First-principles data

Ni6CuAgGa4 (I4/mmm) | r²SCAN | density: 9.202 g/cm³ | mean distance to the nearest neighbour: 2.462 Å | lattice constant a: 4.018 Å | lattice constant c: 17.94 Å | mean distance from the Ga site to its 8 nearest neighbours: 2.460 Å